DFT results

At the GGA-PBE level, InGaCuO4 (space group R3m, No. 160) (uniaxially strained by +1.5% along [11-20]) shows a N(E) within ~0.2 eV of E_F of 0.268 states/eV per atom, a spin polarization around the Fermi energy of -89.11 %, a largest atomic spin magnetic moment of 0.616 Bohr magnetons, a ΔE vs. the undeformed cell of 0.473 meV atom⁻¹ and a stress along the uniaxial loading direction (positive for tension) of 1.021 GPa.

At the GGA-PBE level, W2Co3Ag (space group R-3m, No. 166) (in the unit cell of Ti2Co3Ag) shows a N(E) within ~0.2 eV of E_F of 1.373 states/eV per atom, a spin polarization around the Fermi energy of -29.59 % and a largest atomic spin magnetic moment of 1.607 Bohr magnetons.

At the rev-vdW-DF2 level, simple cubic As (remark: doubtful) shows a N(E) within ~0.2 eV of E_F of 0.419 states/eV per atom.

At the LDA level, Pt3PdGeSi3 (space group Pm, No. 6) (uniaxially strained by +2% along [100]) shows a N(E) within ~0.2 eV of E_F of 0.238 states/eV per atom, a ΔE vs. the undeformed cell of 2.716 meV atom⁻¹ and a stress along the uniaxial loading direction (positive for tension) of 3.145 GPa.

At the TPSS level, HfPtSe2Te2 (space group P2/m, No. 10) (pressurized to 3 GPa) shows a N(E) within ~0.2 eV of E_F of 0.276 states/eV per atom.

At the GGA-PBEsol level, GdLaAg4Sn4 (space group P4mm) (+1% biaxial strain in the (110) plane) (remark: doubtful) shows a N(E) within ~0.2 eV of E_F of 0.577 states/eV per atom and a spin polarization around the Fermi energy of -34.28 %.

According to GGA-PBE, Pt3Pb2TeS (space group R3m, No. 160) (biaxially strained by -1.5% in the (0001) plane) has a N(E) within ~0.2 eV of E_F of 0.293 states/eV per atom, a ΔE vs. the undeformed cell of 1.341 meV atom⁻¹ and an average in-plane stress (tensile positive) of -0.590 GPa.

According to rev-vdW-DF2, WCu (space group P4/mmm, No. 123) (biaxially strained by -3% in the (001) plane) has a N(E) within ~0.2 eV of E_F of 0.642 states/eV per atom, an average band velocity magnitude at E_F of 5.729 10⁵ m/s and an average in-plane stress (tensile positive) of -9.667 GPa.

According to GGA-PBEsol, Fe7Pt (space group Cmmm, No. 65) has a N(E) within ~0.2 eV of E_F of 0.657 states/eV per atom, a spin polarization around the Fermi energy of -10.61 % and a largest atomic spin magnetic moment of 2.651 Bohr magnetons.

At the r²SCAN level, CoRu (space group R-3m, No. 166) shows a N(E) within ~0.2 eV of E_F of 1.259 states/eV per atom, an average band velocity magnitude at E_F of 4.119 10⁵ m/s, a spin polarization around the Fermi energy of -13.58 % and a largest atomic spin magnetic moment of 1.828 Bohr magnetons.

According to r²SCAN, Zr2NbWC4 (space group C2/m, No. 12) (+2.4% uniaxial deformation along [100], cell otherwise fixed) has a N(E) within ~0.2 eV of E_F of 0.311 states/eV per atom, a ΔE vs. the undeformed cell of 10.77 meV atom⁻¹ and a stress along the uniaxial loading direction (positive for tension) of 12.23 GPa.

According to LDA, Cd2ZnSe2Te (space group Immm, No. 71) has a N(E) within ~0.2 eV of E_F of 0.272 states/eV per atom.

At the PW91 level, BaTaO3 (space group Pm-3m, No. 221) (remark: doubtful) shows a N(E) within ~0.2 eV of E_F of 0.245 states/eV per atom.

According to LDA, Cu (space group Fm-3m) (-0.8% biaxial strain in the (001) plane) has a N(E) within ~0.2 eV of E_F of 0.284 states/eV per atom, an average band velocity magnitude at E_F of 11.33 10⁵ m/s, a ΔE vs. the undeformed cell of 0.770 meV atom⁻¹ and an average in-plane stress (tensile positive) of -1.422 GPa.

According to WC, Rh2CdGe3 (space group Fmm2, No. 42) has a N(E) within ~0.2 eV of E_F of 0.458 states/eV per atom.

At the GGA-PBE level, B20 NiSi (uniaxially strained by +2.4% along [001]) shows a N(E) within ~0.2 eV of E_F of 0.322 states/eV per atom.